## MoSi2-type Ti2Pd, Re_Pd defect, 1 out of 9
r²SCAN results
average DOS within approximately ±0.4 eV of the Fermi level: 0.707 states/eV per atom

## wolframite-type NiWO4, (1 1 0) surface plane, 10.6 Å thick film
LDA+U results
remark: not the ground state
electron affinity (EA): 6.3 eV

## Sn4Bi2P (R-3m)
vdW-DF-C09 results
average DOS within approximately ±0.4 eV of the Fermi level: 0.424 states/eV per atom

## Ti2NAs (No. 160), neutral Va_Ti defect (site 1 of 2), 28-site supercell
r2SCAN+SOC results
average DOS within approximately ±0.4 eV of the Fermi level: 0.430 states/eV per atom

## ferroelectric RbH2PO4 (No. 43), F_O defect (next to 1 H and 1 P), 1 out of 16
WC results
remark: doubtful
cell spin magnetic moment: 0.407 μB
maximum atom-resolved spin moment: 0.006 μB

## Hf3PtS8 (P2/m)
optB88-vdW results
electron band mass: 0.70 m_0

## Ru10SiGe (No. 12)
PET-MAD-S 1.6 (machine-learned potential) results
bulk modulus B: 249 GPa

## Ga6S6Te2Se (No. 12)
rev-vdW-DF2 results
remark: doubtful: the cell and its end members may not have kept one structure
Ga2S2Te–Ga2S2Se mixing energy (R-3m endmembers as reference): 8.592 meV per atom

## Nb2Mo2S3Se5 (Cm), sheet, 1 layer
HISS results
remark: doubtful
electron affinity (EA): 5.7 eV

## Sn3Ge7Si6 (No. 8), neutral Ge_Si defect (site 6 of 6), 48-site supercell
B3LYP results
calculated largest gap near E_F: 0.440 eV
calculated HOMO-LUMO energy gap ΔE_HL: 0.440 eV

## PdBr3 (C2/m), sheet, 2 layers
r2SCAN+D3(BJ) results
average nearest-neighbor distance: 2.513 Å
geometric thickness (center to center of the outermost atoms): 8.612 Å
average spacing between neighboring layers: 5.709 Å

## Ag2Zn2TeO6 (No. 12)
r²SCAN results
Zn–neighbour distance averaged over the 6 closest atoms: 2.122 Å

## monoclinic ZnWO4, Zr_W defect, 1 out of 8
r²SCAN results
cell spin magnetic moment: 2 μB
maximum atom-resolved spin moment: 0.344 μB

## Nb4Mn5Al (No. 123), neutral Nb_Al defect, vs. pure elements, 40 atoms/cell
MACE-MPA-0 (machine-learned potential) results
formation energy: -0.1 eV

## ZnPb3Se4 (No. 221)
PBEsol results
bulk modulus B: 56 GPa

## KNa2YBrCl5 (P1)
vdW-DF-C09 results
remark: doubtful: it includes the strain energy of another functional's geometry
KNa2YCl6–KNa2YBr6 mixing energy (R3 endmembers as reference): -1.331 meV per atom